Computed values

formula  symmetry  case  theory  remark  result
wurtzite AlN  -  Ti–Ge defect pair (Ti_Al–Ge_Al), charge -1, spin 1/2, about Cs symmetry, nucleus: Ti with 4 N at 1.88 to 2.20 Å and 1 Ge at 2.62 Å, part of the defect and with the most spin  PBEsol on HSE06 geometries  not checked against measurements  nuclear quadrupole coupling constant C_Q of ⁴⁷Ti -27.4 MHz
rutile TiO2  No. 136  substitutional Co on the Ti site (Co_Ti), charge -1, spin 2, about D2h symmetry, nucleus: Ti with 6 O at 1.90 to 1.99 Å, 2.93 Å from the atom with the most spin, mean of 2 alike  r2SCAN on HSE06 geometries  not checked against measurements; the ground state is unsure; the sign means little, as η is near 1  nuclear quadrupole coupling constant C_Q of ⁴⁷Ti 17.0 MHz
rock-salt MgO  -  Ti–N defect pair (Ti_Mg–N_O), charge 0, spin 1/2, about C4v symmetry, nucleus: Ti with 1 N at 1.89 Å and 5 O at 2.13 to 2.20 Å, part of the defect and with the most spin  PBEsol on HSE06 geometries  not checked against measurements  nuclear quadrupole coupling constant C_Q of ⁴⁷Ti -0.55 MHz
HfO2  No. 29  O–Ti defect pair (O_i–Ti_Hf), charge +1, spin 1/2, about C1 symmetry, nucleus: Ti with 8 O at 1.91 to 2.70 Å, part of the defect, 2.16 Å from the atom with the most spin  DD-PBE0 on HSE06 geometries  not checked against measurements; this charge is never the stable one; the electron may be partly the host's own; the sign means little, as η is near 1  nuclear quadrupole coupling constant C_Q of ⁴⁷Ti -35.1 MHz
tetragonal SrTiO3  I4/mcm  Mn on Ti's site, charge 0, spin 3/2, about C1 symmetry, nucleus: Ti with 6 O at 1.87 to 2.04 Å, 3.87 Å from the atom with the most spin, mean of 3 alike  HSE06  not checked against measurements; some of the distortion may be the host's own; its structure isn't quite that of the measured centre  nuclear quadrupole coupling constant C_Q of ⁴⁷Ti 10.9 MHz; asymmetry parameter of the electric-field-gradient (EFG) tensor 0.41
zinc-blende GaAs  No. 216  substitutional Ti on the Ga site (Ti_Ga), charge -1, spin 1, about Td symmetry, nucleus: Ti with 4 As at 2.54 Å, part of the defect and with the most spin  HSE06  not checked against measurements  nuclear quadrupole coupling constant C_Q of ⁴⁷Ti 0.00 MHz